Simulation summary

DFT-HSE06 predicts that MnGa₂Se₄ (manganese gallium selenide) [I4̄2m, No. 121] has an enthalpy of formation of -0.81 eV atom⁻¹. DFT (LDA) gives Cd2OS [P3m1] (at 1.5 GPa) a cell volume per atom of 19.4 Å³ per atom.